Nb4AuC2O (P-6m2, no. 187) was studied in r²SCAN, where its Au-site Vzz equals -33.8 ×10²¹ V/m², its Au-site field-gradient asymmetry parameter equals 0.00, its magnitude of the Au quadrupole coupling constant equals 448 MHz and its maximum gold nuclear quadrupole resonance (NQR) frequency equals 224 MHz.
LaAu2Al5 (Immm, no. 71) was studied in r²SCAN, where its Au-site Vzz equals -1.20 ×10²¹ V/m² and its Au-site field-gradient asymmetry parameter equals 0.44.